First-principles data

The removal of one surface atom as InCl3(g) on (111) surface of cubic bixbyite In<sub>2</sub>O<sub>3</sub>, initially clean, following adsorption of 10.1 HCl nm⁻² (1.78 nm² surface cell) was studied in rev-vdW-DF2//r²SCAN+rVV10 (remark: not checked against measurements; a rebuilt layer, which a real surface needn't reach; an upper bound), where its energy cost of removal at the easiest site found, with any ligands abstracted from the surface equals 1.26 eV.
Within r2SCAN, the phosphorus interstitial (P<sub>i</sub>) in t-zirconium dioxide (remark: this charge state isn't settled) is found to have a nearest-neighbour P–O distance, charge state +5 of 1.54 Å, a nearest-neighbour P–O distance, charge state +3 of 1.57 Å, a nearest-neighbour P–O distance, charge state -1 of 1.75 Å and a nearest-neighbour P–Zr distance, charge state -3 of 2.41 Å.
Within RPBE on rescaled PBEsol geometries, decohesion at a (110) layer of copper atoms substituting for iron in cubic Fe (iron) in Im-3m, No. 229 (Γ_Cu = 4.55 nm⁻² (1 per 4 primitive 2D cells), cell charge q = 0, cleaved between atomic planes spaced by 1.97 Å) (remark: not checked against measurements) is found to have a relaxed W<sub>sep</sub> (total for the two surfaces) of 3.96 J/m^2.
Within r²SCAN-D4//ωB97X-D3(BJ), the gas-phase dissociation FeCpCl(CO) → FeCp(CO) + Cl (remark: not checked against measurements; a ground state's spin is unsure) is found to have a bond dissociation energy D_0 of 3.48 eV.
the reaction Al(CH3)* → Al* + CH3* on Al/Ni-terminated NiAl(110) precovered with 12.8 Al per nm² (surface cell area 0.94 nm²) was studied in harmonic transition-state theory on r²SCAN+rVV10//rev-vdW-DF2 (remark: the same calculation in rev-vdW-DF2 missed its lab check on clean surfaces' barriers), where its log10 of the forward rate constant in s⁻¹ at 200 °C equals 4.9, its log10 of the forward rate constant in s⁻¹ at 300 °C equals 6.2 and its log10 of the forward rate constant in s⁻¹ at 400 °C equals 7.0.
Within rev-vdW-DF2//r²SCAN+rVV10, the etch step (*O)2SiF2 + HF(g) + H2O(g) → (*O)SiF3 + *OH + H2O(g) (HF breaking the Si-O back bond, with H2O as the proton's relay) on α-quartz SiO<sub>2</sub>(0001) with 9.7 OH per nm², all in geminal Si(OH)2 pairs (1.44 nm² surface cell) (remark: r2SCAN+rVV10 missed its lab check on barriers; a better way to the gas may need less; a higher saddle may lie on the way; a lower path may exist; the saddle covers only a later part of the step) is found to have an overall activation energy with desorption included, taken as the largest climb from any state to a later one of 1.37 eV.
initially bare anatase TiO2(101), after adsorbing 2.6 HF per nm² (1.16 nm² cell) was studied in RPBE//r²SCAN+rVV10, where its ΔV<sub>vac</sub> relative to the unmodified surface, referenced to the bulk-like potential in the slab interior equals 0.08 eV.
A surface O atom (bonded to 2 Al, and to Al of the adsorbate; accepting an H bond from O; level with the adsorbate-free surface's top heavy atom) beside the adsorbed product of the step O-H* + AlMe3 → O-AlMe2* + CH4 on hydroxylated α-Al2O3(0001), with 15.3 bridging OH per nm² (coverage 0.73 per nm²) was studied in r²SCAN ΔSCF on r²SCAN+rVV10 geometries (remark: its lab check passed, but had no case like this; the product may have lower forms), where its O 1s XPS binding energy referred to the vacuum level of the surface before adsorption and calibrated to a single measured peak equals 533.79 eV, its O 1s relative binding energy (substrate line set to zero) equals -0.45 eV, its initial-state contribution to the O 1s core-level shift relative to the substrate peak equals -0.77 eV and its final-state component of the O 1s CLS (referenced to the substrate line) equals 0.32 eV.
Within DD-r²SCAN, a pair made of a silicon-on-nitrogen antisite defect and a vacant nitrogen site (Si<sub>N</sub>–Va<sub>N</sub>) in β-silicon nitride (minimum-energy configuration at every charge state) (remark: its two charges lie on unlike sites or axes; not checked against measurements) is found to have a (+1/0) thermodynamic transition level above the valence band edge of 2.48 eV, a d(E<sub>T</sub> − E<sub>V</sub>)/dp, +1/0 level of 9 meV/GPa and a pressure coefficient of the depth of the (+1/0) charge transition level below the conduction band edge of 5 meV/GPa.
Within r2SCAN, the +2 charge state of a peroxide created by self-trapping of holes in a-In-Ga-O (In-to-Ga ratio of 1 to 2) (on atoms within a few Å of an O site at the VBM, initially bonded to Ga (1.95 Å), In (2.14 Å) and In (2.23 Å), E<sub>F</sub> at the CBM, relative to the pristine film) (remark: a learned potential made the glass; not checked against measurements, and a related check on crystals missed; one site in one model) is found to have an E^f (q = +2) of 2.58 eV.
decomposition of adsorbed COOH to adsorbed CO and adsorbed OH on the Ru(10-11) surface was studied in harmonic transition-state theory on RPBE//rev-vdW-DF2, where its log10 of the forward rate constant in s⁻¹ at 200 °C equals 10.5, its log10 of the forward rate constant in s⁻¹ at 300 °C equals 11.1, its log10 of the forward rate constant in s⁻¹ at 400 °C equals 11.6 and its log10 of the reverse rate constant in s⁻¹ at 300 °C, per site at unit coverages equals 1.2.
Within PBEsol on HSE06 geometries, a pair made of a nitrogen-on-carbon substitution and the hydrogen interstitial (N<sub>C</sub>–H<sub>i</sub>) in 4H-silicon carbide (4H polytype, charge +1, spin 1/2, on the quasi-cubic site of C, about Cs symmetry, nucleus: Si with 4 C at 1.88 to 1.91 Å and 1 H at 2.00 Å, 2.0 Å from the atom with the most spin) (remark: this charge is never the stable one) is found to have a net spin within the atom's Voronoi cell of 0.016 electrons.